Computed values

* Pb4SSeTe2 [#47]: GFN1-xTB (tight binding) total-energy difference E − E(ordered Pmm2) 68.13 meV/atom
* intermetallic Mn2FeCo [#47], +1.5% biaxial strain in the (001) plane, other dimensions held: DFT (LDA) magnetization M 1.60 μ_B/atom
* Zn4SSeTe2 [#111]: DFT-PBEsol frequency of the lowest Γ-point optical mode (negative values denote imaginary frequencies) 59.29 cm-1
* TaSbO5 [#1], P1 order with 67% unlike pairs: WC average electron effective mass 0.48 m_e
* zirconium tin platinum sulfide (ZrSn2PtS8) [#12]: DFT (r2SCAN) average electron effective mass 0.42 m_e
* MgGeN2 [#160]: revPBE+D3(BJ) frequency of the lowest Γ-point optical mode (negative values denote imaginary frequencies) 143.8 cm-1
* intermetallic MgLi2Sn [#225]: DFT (LDA) E_f -0.39 eV per atom
* NaMg14Ta [P-6m2]: MACE-MPA-0 (machine-learned potential) GH 18.08 GPa, isotropic Young's modulus in the Voigt–Reuss–Hill (VRH) scheme 46.91 GPa, c11 62.13 GPa, c12 32.30 GPa, c13 20.08 GPa, c33 77.95 GPa